Computed values

1. ordered Hf₀.₅Zr₀.₅O₂ (space group No. 65), Fᵢ defect: DD-RSH-CAM (remark: a lower state may be missing; the guest may have taken a host atom's site; this method missed its lab check) q_max (stable charge states) 1 e
2. gas-phase negative ion formation via e⁻ + RhOF → RhF + O⁻: CCSD(T)//ωB97X-D3(BJ) (remark: not checked against measurements; some of this molecule's thresholds have a large triples correction) thermochemical threshold Eth(0 K) 2.90 eV
3. OH-terminated amorphous SiO₂ (4.1 OH nm⁻²), inhibitor layer of (tert-butyl)(dimethylamino)dimethylsilane (bound by SiMe2(tBu)(NMe2) + H* → SiC6H15* + C2H7N), 1.45 nm² surface unit cell: HSE06-D3(BJ)//r2SCAN+rVV10 (remark: r2SCAN+rVV10 missed its lab check on layers' densities and losses; one patch of a glass that a learned potential made; the slab has a lower form) stepwise reaction energy per added molecule for a coverage increase from 0 to 0.7 molecules/nm² -1.28 eV, stepwise reaction energy per added molecule for a coverage increase from 0.7 to 1.4 molecules/nm² -1.09 eV, stepwise reaction energy per added molecule for a coverage increase from 1.4 to 2.1 molecules/nm² -0.83 eV, stepwise reaction energy per added molecule for a coverage increase from 2.1 to 2.8 molecules/nm² -0.07 eV
4. gas-phase reaction Cu(P(CH3)3)Cp → Cu(P(CH3)3) + Cp: CCSD(T)//PBE0-D3(BJ) (remark: not checked against measurements) enthalpy of reaction at 298 K 404.2 kJ mol⁻¹
5. aqueous half-reaction [Co(C3H4N2)(H2O)5]³⁺ + e⁻ ⇌ [Co(C3H4N2)(H2O)5]²⁺, ligand, in any protonation state: imidazole: r2SCAN-D4/SMD//B3LYP-D4 with no outer waters and a literature proton hydration energy (remark: the same calculation in ωB97M-V/SMD missed its lab check; the method's mean absolute error on like measurements is 0.26 V; a ligand is largely a radical, so the oxidation state is only formal; a species may have a lower form) E° vs SHE 2.07 V
6. B–B pair (neutral atoms, isolated), energy: CM frame, scattering: classical, potential: repulsive part, state: lowest found: scalar-relativistic Hartree-Fock (remark: not checked against measurements) momentum-transfer cross section at 100 eV 0.998 Å², momentum-transfer cross section at 300 eV 0.410 Å², momentum-transfer cross section at 1000 eV 0.137 Å², momentum-transfer cross section at 3000 eV 0.0387 Å²
7. conversion of acac* and O* into CH₃C(O)CHC(CH₂)O* and OH* over Rh(111), acac: acetylacetonate: r2SCAN+rVV10//rev-vdW-DF2 (remark: not checked against measurements; the slab's lower magnetic state isn't used) reaction energy relative to isolated adsorbed species, without coadsorbate interactions -0.12 eV
8. an isolated pair of neutral S and Cu atoms, lowest electronic state found, relative to the separate atoms: scalar-relativistic PBE0 (remark: not checked against measurements) interaction potential at an internuclear distance of 1.8 Å -2.258 eV
9. Ru_Rh at the Σ3 (111)[11̄0] STGB in CsCl-type RhAl, solute at the most compressed Rh site of the GB, 1 atom per 0.61 nm²: r²SCAN (remark: not checked against measurements) segregation energy relative to a substitutional site in bulk RhAl (negative = favorable segregation) 0.32 eV
10. SiH2(NHtBu)2 adsorbed on bare NiSi(010), in the setting Pnma, whose b is the shortest axis, adsorbed as the whole molecule, 0.44 per square nanometre: rev-vdW-DF2 (remark: not checked against measurements; the thin slab distorts; the surface is metastable, as it has a lower form) ΔE_ads (negative means binding) -2.09 eV
11. CH₃CH* → CH₃C* + H* on Co(0001): r2SCAN+rVV10//rev-vdW-DF2 (remark: not checked against measurements) reaction energy relative to isolated adsorbed species, without coadsorbate interactions -0.49 eV
12. reaction Mo(PhMe)* → Mo* + PhMe* on Mo(110): harmonic transition-state theory on optB88-vdW//rev-vdW-DF2 (remark: the same calculation in rev-vdW-DF2 missed its lab check on barriers) log10(k1/s⁻¹), forward step, T = 200 °C 9.5, log10(k1/s⁻¹), forward step, T = 300 °C 10.2, log10(k1/s⁻¹), forward step, T = 400 °C 10.6, base-10 logarithm of the per-site reverse rate constant in s⁻¹ at 300 °C and unit coverages 9.3